{"formula": "monoclinic C18H14N2S4", "sg": "No. 14", "case": "biaxially strained by +1% in the (100) plane", "xc": "r2SCAN+D3(BJ)", "remark": "doubtful", "hole mass (harmonic mean over directions) [m_e]": 5.447}
{"formula": "Pb3STe2", "sg": "Immm", "xc": "mTASK", "remark": "doubtful", "hole mass (harmonic mean over directions) [m_e]": 0.148}
{"formula": "CuAu-ordered In0.5Ga0.5P", "case": "biaxially strained by +1.2% in the (001) plane", "xc": "mBJ", "hole mass (harmonic mean over directions) [m_e]": 0.282}
{"formula": "tetragonal ordered Mg0.2Zn0.8S0.8Te0.2", "sg": "No. 119", "case": "with the lattice vectors of MgCd4S4Te", "xc": "MS2", "hole mass (harmonic mean over directions) [m_e]": 0.585}
{"formula": "monoclinic Hf2TiSiO8", "sg": "No. 10", "case": "9 GPa", "xc": "MS-B86bl", "hole mass (harmonic mean over directions) [m_e]": 1.835}
{"formula": "monoclinic ordered Al2Te1.5Se1.5", "sg": "No. 8", "xc": "TASK", "hole mass (harmonic mean over directions) [m_e]": 0.710}
{"formula": "trigonal Be3Zn3SeTe5", "sg": "No. 156", "xc": "SCAN+rVV10", "hole mass (harmonic mean over directions) [m_e]": 0.339}
{"formula": "tetragonal CHN", "case": "4 GPa", "xc": "r2SCAN+D3(BJ)", "remark": "doubtful", "hole mass (harmonic mean over directions) [m_e]": 1.847}
{"formula": "β-TeO2", "sg": "Pbca", "xc": "vdW-DF2", "hole mass (harmonic mean over directions) [m_e]": 1.071}
{"formula": "monoclinic TeAsI", "sg": "No. 11", "case": "biaxially strained by +2.4% in the (100) plane", "xc": "LDA", "hole mass (harmonic mean over directions) [m_e]": 0.600}
{"formula": "Be5STe4", "sg": "Imm2", "xc": "PBEsol", "hole mass (harmonic mean over directions) [m_e]": 0.343, "shear modulus (Hill average) [GPa]": 43.95, "Young's modulus (Hill average) [GPa]": 107.6, "Poisson's ratio (Hill average)": 0.224, "longitudinal speed of sound in a polycrystal [km/s]": 5.077}
{"formula": "In2SnBr4", "sg": "C2/m", "xc": "PBEsol", "remark": "doubtful", "hole mass (harmonic mean over directions) [m_e]": 0.733}